First-principles data

crystal  space group  system  method  remark  result
amorphous In-Ga-Zn-O (In:Ga:Zn = 2:3:1)  -  Zn atom (bonded to 5 O; 2.77 Å from the defect) at interstitial H (charge +1; as a hydroxyl; nearest metals Ga at 2.4 Å, Zn at 2.8 Å, In at 2.8 Å, In at 3.4 Å and In at 3.5 Å)  LAK on r²SCAN geometries  such values missed their lab check; a learned potential made the glass  ⁶⁷Zn NQCC (C_Q) -33.7 MHz
Zr(NMe2)4 adsorbed on amorphous InGaZnO4 with 6.9 OH per nm²  -  non-dissociative adsorption, θ = 0.86 nm⁻²  r²SCAN+rVV10  not checked against measurements; one small patch, and a learned potential made the glass; the surface is metastable, as it has a lower form; at best metastable, as a reacted form is lower in r2SCAN+rVV10  adsorption energy E_ads (negative = exothermic) -2.77 eV
P21/c-phase ZrO₂ with an uncompensated oxygen-vacancy concentration of 6.25% of oxygen sites  -  unstrained Zr₃₂O₆₀ supercell  r²SCAN+rVV10  not checked against measurements  shortest edge length of the pseudo-cubic unit cell 5.121 Å; bpc (apc ≤ bpc ≤ cpc) 5.229 Å; largest of the three pseudocubic cell lengths 5.268 Å
H interstitial in amorphous In-Ga-O (In:Ga = 2:1)  -  -  r²SCAN  a learned potential made the glass; probably too shallow; leaves out levels buried in the valence band  site-to-site standard deviation of the filled Kohn-Sham H level, q = -1 0.15 eV
isolated system of one neutral cobalt atom and one neutral xenon atom  -  spin-polarized (unrestricted), lowest state found  scalar-relativistic r²SCAN  -  twice the total spin projection (2S_z) at 1.3 Å 1; twice the total spin projection (2S_z) at 1.4 Å 1; twice the total spin projection (2S_z) at 1.5 Å 1; twice the total spin projection (2S_z) at 1.6 Å 1; twice the total spin projection (2S_z) at 1.8 Å 1; twice the total spin projection (2S_z) at 2.2 Å 3
Al(CH₃)-covered Al/Ni-terminated NiAl(110)  -  0.94 nm² of surface per periodic cell  optB88-vdW//rev-vdW-DF2  not checked against measurements  average formation energy per adsorbate with respect to solid Al, CH₄ gas and H₂ gas, 1.1 adsorbates/nm² -0.39 eV; average formation energy per adsorbate with respect to solid Al, CH₄ gas and H₂ gas, 2.1 adsorbates/nm² -0.43 eV; average formation energy per adsorbate with respect to solid Al, CH₄ gas and H₂ gas, 3.2 adsorbates/nm² -0.45 eV; average formation energy per adsorbate with respect to solid Al, CH₄ gas and H₂ gas, 4.3 adsorbates/nm² -0.48 eV; average formation energy per adsorbate with respect to solid Al, CH₄ gas and H₂ gas, 5.3 adsorbates/nm² -0.48 eV; average formation energy per adsorbate with respect to solid Al, CH₄ gas and H₂ gas, 6.4 adsorbates/nm² -0.47 eV
gas-phase dissociative ionization e⁻ + HfF4(OMe2) → HfF3(OMe2)⁺ + F + 2 e⁻  -  -  PBE0-D3(BJ)//ωB97X-D3(BJ)  not checked against measurements  reaction threshold energy from thermochemistry at 0 K 12.45 eV
RhH(PF₃)₂* dissociation into RhH(PF₃)* and PF₃* on the Al/Rh-terminated RhAl(110) surface  -  -  RPBE//rev-vdW-DF2  no saddle, as the path falls straight to the products  energy of the highest point on the proposed path relative to the adsorbed reactant 0.67 eV
β-Si₃N₄(0001) surface with OH and NH densities of 6.0 and 6.0 nm⁻², respectively  -  reaction O-H* + Ru(chd)(CO)3 → O-Ru(CO)3(chd·H)* (Ru(chd)(CO)3 = tricarbonyl(1,3-cyclohexadiene)ruthenium), 1.50 nm² slab cell, gas phase at 10 Pa  transition-state theory on HSE06-D3(BJ)//r²SCAN+rVV10  r2SCAN+rVV10 missed its lab check on sticking probabilities; a lower path may exist; the product can fall back, so it assumes a further step that takes 1 s; the slab has a lower form; with estimated vibrations  log10 of the site-normalised net rate (s⁻¹) at 150 °C, parallel reactions not considered -14.4; log10 of the site-normalised net rate (s⁻¹) at 250 °C, parallel reactions not considered -14.3; log10 of the site-normalised net rate (s⁻¹) at 350 °C, parallel reactions not considered -14.3; log10 of the site-normalised net rate (s⁻¹) at 450 °C, parallel reactions not considered -14.2
B-doped Si₃Ge (P-4m2, 2.08% of Ge sites substituted, 2.5×10²⁰ cm⁻³)  -  ordered alloy, neutral dopants in a periodic supercell, undoped r2SCAN lattice parameters, without SOC  TASK on r²SCAN geometries  not checked against measurements  impurity potential seen by holes 0.08 eV from EV at a crystal momentum transfer of 0.40 Å⁻¹ (rms matrix element × V_cell) 65 eV Å³
the reaction N2H4* → NH2NH* + H* on Rh(111) precovered with 4.0 Cl per nm²  -  1.01 nm² cell  RPBE//rev-vdW-DF2  any barrier to entering the layer is left out  apparent activation barrier, referenced to the gas-phase reactant 0.53 eV
rutile stannic oxide  #136  complex formed by a N-for-O substitution and an O-site vacancy (N_{O}–V_{O}), charge +2, spin 1/2, about C2v symmetry, nucleus: O with 3 Sn at 2.02 to 2.09 Å, 4.05 Å from the atom with the most spin, mean of 2 alike  HSE06  -  ¹⁷O A-tensor eigenvalue of smallest magnitude -0.25 MHz; principal component of A(¹⁷O) with the second-largest magnitude -0.68 MHz; largest-magnitude principal value of the ¹⁷O hyperfine tensor -0.78 MHz; core-polarization contribution to the ¹⁷O isotropic hyperfine coupling constant 0.12 MHz
gas-phase reaction HfCpCl3 + Si(OH)(NH2)3 → Hf(OSi(NH2)3)CpCl2 + HCl  -  second reactant: a molecular model of a silanol on nitride; surface modeled: silicon nitride  ωB97X-D3(BJ)  -  internuclear separation of the reacting Hf–Cl bond in the first reactant 2.35 Å; Hf–Cl Mayer bond order in the first reactant (reacting bond) 1.10; first reactant's Hirshfeld charge on hafnium 0.56 e; R_H–O (reacting bond in reactant 2) 0.96 Å; MBO(H–O) for the reacting bond in the second reactant 0.94
adsorbate-free Mo(110)  -  surface Mo atom (bonded to H and 10 Mo; level with the adsorbate-free surface's top heavy atom; one of 3 alike) beside the adsorbed product of the step OH* → O* + H* (earlier: OH is adsorbed alone), surface coverage 0.89 nm⁻²  r²SCAN ΔSCF on r²SCAN+rVV10 geometries  the product may have lower forms  Mo 3d5/2 core-level binding energy relative to EF (calibrated against one experimental peak) 227.67 eV; molybdenum 3d5/2 core-electron binding energy shift (ΔCEBE) from the same level in the substrate -0.22 eV; initial-state contribution to the Mo 3d5/2 core-level shift relative to the substrate peak -0.04 eV; final-state (screening) contribution to the Mo 3d5/2 binding energy shift from the substrate line -0.18 eV
the Σ39 (111) twist grain boundary in diamond-cubic Si  -  -  r²SCAN  not checked against measurements  EGB 0.617 J m⁻²; interfacial excess volume per unit area 0.12 Å
rutile TiO₂ codoped with 2 Sc_Ti and 1 W_Ti per 8 f.u.  -  clamped single-domain crystal at 0 K, lowest-energy atomic arrangement found, optimized at zero stress, space group Imm2, referred to ideal rutile axes a ≤ b  r²SCAN+rVV10 with PBEsol's Born charges and ε∞  this method missed its lab check; the cell is polar, so this may be a frozen ferroelectric's response; undoped rutile TiO2 comes out much too soft  smallest principal component of the static permittivity tensor 29.6; middle eigenvalue of the static dielectric tensor 97.9; maximum principal static relative permittivity 113
otherwise H-terminated 4H-SiC(0001̄)  -  reaction SiCl2(g) → SiCl2* (addition to dangling bonds; one Si atom bonds to the bare site) at a bare C atom, neighbouring C atom carrying H, lateral cell area 0.98 nm²  rev-vdW-DF2//r²SCAN+rVV10  not checked against measurements  overall reaction energy, from the separated reactants to the product -2.31 eV
a-HfO₂ surface, no adsorbates  -  etch step CH3Cl(g) → CH3 (on 1 O) + Cl (on 1 Hf) (CH3Cl breaking its C-Cl bond), simulation cell with a 1.19 nm² cross-section parallel to the surface  HSE06-D3(BJ)//r²SCAN+rVV10  not checked against measurements; one patch of a glass that a learned potential made  activation barrier relative to the adsorbed state 1.50 eV; apparent activation barrier relative to the separated reactants 0.43 eV; activation barrier in the reverse direction 2.29 eV
gaseous GaMe2(OH)  -  name: hydroxodimethylgallium  binary-encounter-Bethe (BEB) theory on Hartree-Fock orbitals with an ωB97M-V threshold  not checked against measurements  kiz (Maxwellian, Te = 2 eV) 1.7e-16 m³/s; kiz (Maxwellian, Te = 3 eV) 1.6e-15 m³/s; kiz (Maxwellian, Te = 5 eV) 1.1e-14 m³/s; kiz (Maxwellian, Te = 10 eV) 6.5e-14 m³/s
cubic tungsten  #229  free-standing (110) nanofilm (thickness 0.67 nm), 3 layers of atoms, upper face decorated with ordered oxygen adatoms (7 nm⁻²), J ∥ [11̄1̄], T = 300 K, decomposed by projected weight in spheres around the atoms  r²SCAN  -  G_ads/G_total (ballistic, adsorbed O) 2.8 %; G_layer/G_total (ballistic, layer 1 from the top) 33.2 %; G_layer/G_total (ballistic, layer 2 from the top) 19.3 %; G_layer/G_total (ballistic, layer 3 from the top) 44.7 %
C  Fd-3m  As on C's site next to a vacancy of C, charge 0, spin 1/2, about C2h symmetry, nucleus: C with 4 C at 1.52 to 1.56 Å, 1.52 Å from the atom with the most spin, mean of 4 alike  r²SCAN on HSE06 geometries  -  local spin population from Voronoi analysis 0.008 electrons
H-transfer step from adsorbed CH₂NH₂ to the Cu(111) surface, CH₂NH₂* → CH₂NH* + H*  -  -  rev-vdW-DF2  this method missed its lab check  forward barrier Ea,fwd, referenced to the adsorbed reactant 1.15 eV
amorphous In-Ga-Zn-O (In:Ga:Zn = 2:1:1)  -  O atom (bonded to 2 In, 1 Ga and 1 Zn; to 2 In and 1 Ga without the defect; 3.91 Å from the defect) at an O vacancy (charge +2; the missing O was bonded to 3 In and 1 Zn; nearest metals In at 2.2 Å, In at 2.6 Å, Zn at 2.7 Å, In at 2.7 Å and In at 3.3 Å)  LAK on r²SCAN geometries  such values missed their lab check; a learned potential made the glass; includes a lasting rearrangement of the glass  electric quadrupole coupling constant C_Q of the O-17 nucleus 4.21 MHz
aqueous conversion of [MoO2(H3SiO4)(OH)(H2O)2] (octahedral, singlet, ligand bound by 1 O, protonated at O ×3) to [MoO2(H3SiO4)(OH)(H2O)] (trigonal bipyramidal, singlet, ligand bound by 1 O, protonated at O ×3)  -  balanced by liquid water; ligand, in any protonation state: silicate  ωB97M-V/SMD//B3LYP-D4 with 12 explicit outer waters and a learned potential's vibrations  not checked against measurements; unsure by about 10 kJ/mol  ΔG⦵ at 25 °C 25.0 kJ/mol
NH₃ adsorbed on the Hf/N-terminated HfN(100) surface  -  -  RPBE//rev-vdW-DF2  the same calculation in rev-vdW-DF2 missed its lab check; the program warned about an electronic state  E_ads (negative if bound) -0.59 eV
gaseous CF2BrCF2Br⁻  -  doublet, anion of: 1,2-dibromotetrafluoroethane  ωB97X-D3(BJ)  -  C-Br bond length (min.) 2.072 Å; longest C-Br bond 2.608 Å; C-F bond length (min.) 1.332 Å; longest C-F bond 1.339 Å; distance between the C atoms 1.479 Å
clean ruthenium (0001) surface  -  reaction Ru(EtCp)(NC4H4) → Ru(EtCp)* + NC4H4* (Ru(EtCp)(NC4H4) = (ethylcyclopentadienyl)(pyrrolyl)ruthenium) at a full inhibitor layer of aniline (bound by aniline → C6H6N* + ½ H2; 1.9 per nm²), less one molecule per cell,, 1.57 nm² slab cell, gas phase at 10 Pa  transition-state theory on optB88-vdW//r²SCAN+rVV10  not checked against measurements; with estimated vibrations  Arrhenius activation energy Ea with the adsorbed state as initial state, T = 250 °C 0.77 eV; log10(k/s⁻¹) from the adsorbed state at 250 °C 5.7; decadic logarithm of the reverse reaction rate constant, k in s⁻¹, at 250 °C 10.9; log10(forward TOF / s⁻¹) at 250 °C, without the back reaction 4.1
amorphous ternary oxide containing indium and zinc in a mole ratio of 1 to 1  -  O atom (bonded to 2 In and 1 Zn; to 3 In and 1 Zn without the defect; 3.74 Å from the defect) at interstitial H (charge -1; as a hydroxyl; nearest metals Zn at 2.3 Å, In at 2.5 Å, In at 2.6 Å, In at 2.8 Å and In at 2.8 Å)  HSE06 on r²SCAN geometries  such values missed their lab check; a learned potential made the glass; metals trap two of the electrons, and in HSE06 such forms are almost never as stable as charge +1; includes a lasting rearrangement of the glass  electric quadrupole coupling constant C_Q of the O-17 nucleus 1.89 MHz
bare Ag(111) substrate  -  ordered monolayer of the thiol C2H6S (R-SH → RS* + ½ H2, R = ethyl), surface density 4.63 molecules per nm², 1 in each cell  rev-vdW-DF2  not checked against measurements; without the metal adatoms that real thiolates bind  ΔE_rxn per molecule (vs uncoated surface + gas, negative if favourable) -0.82 eV; SAM formation energy per area vs the unfunctionalized surface and gas-phase precursor (favorable when negative) -3.8 eV/nm²
an O vacancy holding two H in amorphous In-Ga-Zn oxide (In:Ga:Zn = 10:1:1)  -  mean over sites, Fermi level at the conduction band minimum, against ½O2 and ½H2  HSE06 (relaxed in HSE06)  a learned potential made the glass; not checked against measurements  E_form, charge state +2 1.74 eV; E_form, charge state 0 3.75 eV
OSG network (SiCOH) of composition Si₃₀C₁₀O₅₅H₃₀ with a third as many CH3 groups as silicon atoms  -  reaction Si-CH3 + HF → Si-F + CH4 of one molecule with one Si-CH3 bond, for one representative 1.83 Å Si–C bond, attacked Si coordinated by 3 O and 1 C, leaving C by 3 H and 1 Si, at 110°, 111° and 112° to the breaking bond  r²SCAN+rVV10  this method missed its lab check on reaction energies; the glass is a bond-switching model  ΔrG at 25 °C and gas partial pressures of 1 bar each, with the by-product released as a gas -1.49 eV; ΔrG at 400 °C and gas partial pressures of 1 bar each, with the by-product released as a gas -1.43 eV; ΔrG at 900 °C and gas partial pressures of 1 bar each, with the by-product released as a gas -1.32 eV
amorphous ternary oxide containing indium and gallium in a mole ratio of 1 to 5  -  O atom (bonded to 3 Ga at 1.83 to 1.93 Å), quenched structure 2, no defects  r²SCAN with semicore states  such values missed their lab check; a learned potential made the glass  electric quadrupole coupling constant C_Q of the O-17 nucleus 5.14 MHz